Simulation summary

a mean-field microkinetic model on r²SCAN+rVV10//rev-vdW-DF2 (worse than guessing on published processes) run on thermal ALD of CuAl2 on Al/Cu-terminated θ-CuAl2(101) from [CuCl]3, then AlH3(N(CH3)3), doses: 10 Pa for 2 s then 100 Pa for 10 s, with 5 s purges (remark: this model missed its lab check; growth may be false or begin too cold, as the functionals may put it too far downhill; growth from the precursor alone may be false; some by-products' volatility is assumed; saturation is unsure, as dense layers rebuild the surface; unlimited, CVD-like growth from an endless supply of gas, off the film's composition; the amount may depend on the film's assumed reach; the co-reactant alone keeps depositing its own metal) finished: net Al growth per cycle (200 °C) = 1.2e+06 atoms/nm², net Cu growth per cycle (200 °C) = 93 atoms/nm², net Al growth per cycle (300 °C) = 1.2e+07 atoms/nm², net Cu growth per cycle (300 °C) = 93 atoms/nm², net Al growth per cycle (400 °C) = 1.1e+07 atoms/nm², net Cu growth per cycle (400 °C) = 93 atoms/nm²
a mean-field microkinetic model on optB88-vdW//rev-vdW-DF2 (worse than guessing on published processes) run on thermal ALD of Ni₂Al₃ from the amidinate Ni(iPr-amd)2 with successive Al(CH₃)₂Cl and H₂ doses, on the (101̄1) face of Ni₂Al₃ terminated by Al, doses: 10 Pa for 2 s then 100 Pa for 10 s then 100 Pa for 10 s, with 5 s purges, iPr-amd: N,N'-diisopropylacetamidinate (remark: this model missed its lab check; the precursor already loosens a ligand as it lands; the model has no sink for the precursor's carbon, so any that stays limits growth; saturation is unsure, as dense layers rebuild the surface; no growth of Ni2Al3, with solid C favoured; that may be false, as this functional puts deposition too far uphill) finished: net Al growth per cycle (300 °C) = 0.00 atoms/nm², net Ni growth per cycle (300 °C) = 0.00 atoms/nm²
a mean-field microkinetic model on optB88-vdW//rev-vdW-DF2 (worse than guessing on published processes) run on thermal ALD of CuAl on Al/Cu-terminated η2-CuAl(001) (axes b < c < a) from [CuI]3, then Al(CH3)3, doses: 10 Pa for 2 s then 100 Pa for 10 s, with 5 s purges (remark: this model missed its lab check; growth may be false or begin too cold, as the functionals may put it too far downhill; growth from the precursor alone may be false; saturation is unsure, as dense layers rebuild the surface; the cycles deposit an excess of the co-reactant's metal, with solid C favoured; the co-reactant alone keeps depositing its own metal) finished: net Al growth per cycle (400 °C) = 3.1 atoms/nm², net Cu growth per cycle (400 °C) = 0.14 atoms/nm²
a mean-field microkinetic model on optB88-vdW//rev-vdW-DF2 (worse than guessing on published processes) run on thermal ALD of RuAl on Al-terminated RuAl(100) from Ru(chd)(CO)3, then Al(CH3)3, then H2, doses: 10 Pa for 2 s then 100 Pa for 10 s then 100 Pa for 10 s, with 5 s purges, chd: 1,3-cyclohexadiene (remark: this model missed its lab check; growth from the precursor alone may be false; the model has no sink for the precursor's carbon, so any that stays limits growth; no growth of RuAl, with solid Al2O3 favoured; that may be false, as this functional puts deposition too far uphill) finished: net Al growth per cycle (200 °C) = 0.013 atoms/nm², net Ru growth per cycle (200 °C) = 0.00 atoms/nm²